Calculated properties

Crystal & Theory & Remark & Energy of mixing from InSb and GaSb in the F-43m structure [meV/atom] \\
\hline
CuAu-ordered InGaSb$_{2}$ & HSEsol & doubtful: it includes the strain energy of another functional's geometry & 17.01 \\